Computed values

1. amorphous InGaZnO4 of low density (4.75 g/cm³), Ga atom (bonded to 4 O; 3.38 Å from the defect) at interstitial H (charge -1; as a hydroxyl; nearest metals Zn at 2.5 Å, In at 2.9 Å, Ga at 3.3 Å, Ga at 3.4 Å and Zn at 3.6 Å): r2SCAN (remark: not checked against measurements; a learned potential made the glass; it may ionize in a larger cell; metals trap two of the electrons, and in HSE06 such forms are almost never as stable as charge +1; without the cell's charged background, about 0.2 eV higher per unit of positive charge; with the core hole its sign may differ) initial-state ΔBE(Ga 1s) vs. the Ga mean in the defect-free film -0.05 eV, defect-induced initial-state shift in the Ga 1s binding energy of the same atom -0.05 eV
2. amorphous form of Ga2O3, Ga atom (bonded to 4 O; to 5 O without the defect; 2.48 Å from the defect) at an O vacancy (charge 0; the missing O was bonded to 3 Ga; nearest metals Ga at 1.5 Å, Ga at 1.6 Å, Ga at 2.5 Å, Ga at 3.3 Å and Ga at 3.3 Å): r2SCAN (remark: not checked against measurements; a learned potential made the glass; with the core hole its sign may differ) initial-state ΔBE(Ga 1s) vs. the Ga mean in the defect-free film 0.51 eV, defect-induced initial-state shift in the Ga 1s binding energy of the same atom 0.20 eV